Compound  System  Method  Remark  Result
hydrolysis of the Ta–O bond in the Ta2O5 cluster model TaO(OH)2-OTaO(OH)2 by H2O in aqueous solution  no further explicit waters, etchant at 1 mol/L, hydrolysis  ωB97M-V/C-PCM//B3LYP-D4  this method missed its lab check; the metal has fewer neighbors than in many solids, so may react far more easily than its film; the metal may hold too few waters; ωB97M-V's barriers on metals are below measured ones; forms with a further bridge, which can be much lower, were left out  Gibbs free energy barrier at 25 °C (largest rise from the reactants or any preceding minimum) 54.8 kJ/mol; log10 k (Eyring, per bond, k in s⁻¹, 25 °C, pure water) 3.2
Si–Si bond cleavage in the silicon cluster model SiHF2-SiH3 by OH⁻ in the presence of N(CH3)4⁺ in aqueous solution  associative mechanism, 3 additional explicit waters, preformed etchant complex at 1 mol/L  LC-ωPBE-D3(BJ)/SMD//B3LYP-D4  this method missed its lab check  Gibbs free energy barrier at 25 °C (largest rise from the reactants or any preceding minimum) 69.6 kJ/mol; base-10 logarithm of the per-bond Eyring rate in s⁻¹ at 25 °C and a pre-associated etchant concentration of 1 mol L⁻¹ 0.6
the aqueous oxidation of the Si-H bond of Si(OH)-H on an edge of a ten-atom cage cut from silicon and capped with H, as on a (100) face (a cluster model of silicon) by H2O2 with HF  3 further explicit waters, etchant at 1 mol/L, its parts already together, multistep oxidation  ωB97M-V/C-PCM//B3LYP-D4  this method missed its lab check  Gibbs free energy barrier at 25 °C (largest rise from the reactants or any preceding minimum) 114.2 kJ/mol; base-10 logarithm of the per-bond Eyring rate in s⁻¹ at 25 °C and a pre-associated etchant concentration of 1 mol L⁻¹ -7.2
peroxyacetic acid oxidation of the Si-Si bond in SiF3-Si(GeH3)3, a cluster model of SiGe, in water  alternative path (not the lowest found) via multi-step oxidation, 3 extra explicit waters, 1 M etchant  ωB97M-V/SMD//B3LYP-D4  this method missed its lab check  Gibbs free energy barrier at 25 °C (largest rise from the reactants or any preceding minimum) 49.9 kJ/mol